Computed values

HSE06 + transition-state theory with a kT/h prefactor gives a regular Si-Si bond near the SiO$_2$/Si(001) interface (model 2) (1.9 Å into the Si from interface 1, total charge 0, reaction: Si-Si + HCl → Si-Cl + H-Si) (remark: one path at one site in one model; not checked against measurements) a log10 k$_f$ (k$_f$ in s⁻¹, ZPE-corrected) at 125 °C of 2.3, a log10 k$_f$ (k$_f$ in s⁻¹, ZPE-corrected) at 400 °C of 6.8, a log10 of the ZPE-corrected reverse rate constant in s⁻¹ at 125 °C of -5.1 and a log10 of the ZPE-corrected reverse rate constant in s⁻¹ at 400 °C of 2.5.